Calculated properties

| compound | case | functional | remark | energy of co-adsorption of both molecules prior to reaction (exothermic negative) [eV] | energy of reaction for infinitely separated reactants and products [eV] | reaction energy E_rxn (separated reactants to separated products, best of the sites sampled) [eV] | reaction energy from separated reactants to adsorbed products [eV] |
|---|---|---|---|---|---|---|---|
| α-cristobalite SiO2(101) with 4.9 single silanols per nm² | etch step (*O)2Si(OH)2 + H2O(g) + NH3(g) → (*O)Si(OH)3 + *OH + NH3(g) (H2O breaking the Si-O back bond, with NH3 as the proton's relay; once the site has reacted with 1 H2O), 1.63 nm² cell | r2SCAN+rVV10 | not checked against measurements | -1.38 | -0.14 | -0.38 | -0.91 |